Computed values

CCSD(T)//ωB97X-D3(BJ) predicts that the appearance of Cl⁺ from gaseous InCl3(CO) under electron impact (co-products: InCl2(CO) + 2 e⁻) (remark: not checked against measurements) has a thermochemical reaction threshold ΔE(0 K) of 16.75 eV.

ωB97M-V//PBE0-D3(BJ) predicts that the gas-phase reaction GeF4(CO) → GeF4 + CO (remark: not checked against measurements; a ligand is only loosely held) has a bond dissociation enthalpy at 298 K of 6.7 kJ/mol, a free energy change ΔG for the reaction at 298 K, 1 bar of -24 kJ/mol, a free energy change ΔG for the reaction at 500 K, 1 bar of -48 kJ/mol and a free energy change ΔG for the reaction at 700 K, 1 bar of -72 kJ/mol.